Computed values

With PBEsol, we obtain for an Y3PdCu2(110) slab (P4/mmm) (thickness t = 7.3 Å) a density of states N(E) averaged over approximately E_F ± 0.2 eV of 0.824 states/eV per atom.
Calculations on a film with its surfaces parallel to the (001) planes of ScVSb (thickness t ≈ 13 Å (ordered-cell indices), Y substitution at the outermost Sc sites) with r2SCAN (remark: doubtful) yield an E_vac − E_F of 3.40 eV.
Calculations on ZnHg2SSe2 (Cmc2_1) with N12 yield a Debye characteristic temperature from elastic data of 187.8 K.
Calculations on Ni substituting for Si (site 4 of 6) in Ru5Co3Ge2Si6 (P4mm) (16.7% Ni) with PBEsol (remark: doubtful) yield a net μ_spin per cell of 1.169 μB.
Calculations on a magnesium substitutional on zirconium in barium zirconate (BaZrO3) (I4/mcm) (1 in every 8 substituted) with r2SCAN (remark: doubtful: it includes the strain energy of another functional's geometry) yield a ΔE_sub of 7.87 eV.
Calculations on a neutral titanium-on-hafnium antisite defect (4-fold site) in Hf2Ti6C5 (Cm) (26-atom supercell) with r2SCAN yield an average nearest-neighbor outward relaxation at the defect site of -0.049 Å and a largest host-atom relaxation distance of 0.072 Å.
With HSE06+D3(BJ), we obtain for a free-standing 2D crystal of AsP (P2/m) (layer count 1) (remark: doubtful: this k-mesh is coarse for a metal) an electron affinity (EA) of 3.76 eV.
With r²SCANh, we obtain for a sodium substitutional on lithium (site 1 of 2) in Li3IrO4 (P-1) (1 in every 18 substituted) a theoretical max. energy gap near E_F of 1.819 eV, a theoretical ε(lowest unoccupied) − ε(highest occupied) of 1.819 eV, a net μ_spin per cell of 0.000 μB and a largest on-site spin moment of 0.960 μB.